Calculated properties

crystal & symmetry & functional & hyperbolic bandwidth [eV] & C* & lightness L* & a* & color coordinate b* & minimum plasma energy over polarizations [eV] \\
\hline
sodium platinum phosphide (Na2PtP) & Cmcm & r2SCAN+rVV10 & 0.14 & 6 & 62 & 6 & 3 & 1.42 \\